Simulation summary

crystal	case	theory	remark	result
Si	substitutional iron atom, spin-polarized, total moment 4 μB at charge state 0 and 5 μB at charge state -1	HISS + one-dimensional multiphonon theory with HSE06 coupling	the spin is unsure; from an extrapolated curve; other routes probably dominate; such values missed their lab check badly, and real capture can be far faster	σp(T = 300 K) for direct multiphonon capture of a hole at a defect of charge -1 1.9e-18 cm²
F dopant at the O site of amorphous In-Zn-O with cation ratio In:Zn = 2:1	-	r²SCAN	a learned potential made the glass; not checked against measurements; only 8 of 16 sites gave a value; some sites trap no further electrons; some of its traps are shallow in r2SCAN, and may ionise in a larger cell	site-to-site variation (standard deviation) of the +1/-1 defect level 0.30 eV